OsRuSrO6 (P312, No. 149), (11-20) slab, 5.3 Å thin film; DFT (r2SCAN) (remark: doubtful: it includes the strain energy of another functional's geometry); surface formation energy: 0.77 J/m2
VBa2N3 (Cmcm, No. 63), S_N (6-fold site), on 1 of 18 sublattice sites; DFT (r2SCAN) (remark: doubtful: the moment doesn't fit the electron count, so bands are partly filled on this k-mesh); net magnetic moment of the simulation cell (spin only): 0.834 μ_B; largest atomic spin magnetic moment: 0.197 μ_B
AgAu5, (10-10)-cut slab, ~9 Å thick ({11-20} of the parent hexagonal lattice), outermost Au replaced by Mg; DFT-PBEsol; work function: 3.27 eV
Pt2CuGa (I4/mmm), (100) surface, 4.0 Å film; MS-PBEl (remark: doubtful); density of states within about 0.2 eV of the Fermi energy: 0.539 states/eV per atom
Zr3N (R-3c, No. 167), (11-20) slab, 14.0 Å thin film; DFT (r2SCAN); surface formation energy: 2.33 J/m2
FeNaGe2O6 (C2/c, No. 15); hybrid DFT (HSE06) (remark: not the ground state); theoretical widest band gap in the vicinity of the Fermi level: 3.923 eV; theoretical energy gap between occupied and unoccupied states: 3.923 eV; largest atomic spin magnetic moment: 4.162 μ_B [observed: ordered moment 2.55 μB (monoclinic pyroxene, for Fe, 1.6 K, incommensurate helical model, not yet saturated, neutron powder diffraction)]
AlGaIrCa (C2/m, No. 12), (001) slab, 21.3 Å thin film; OFR2 (remark: doubtful: it includes the strain energy of another functional's geometry); surface formation energy: 1.16 J/m2
Ga4Co3 (R-3m, No. 166), (0001) slab, 6.4 Å thin film; hybrid DFT (HSE06) (remark: doubtful); work function: 4.40 eV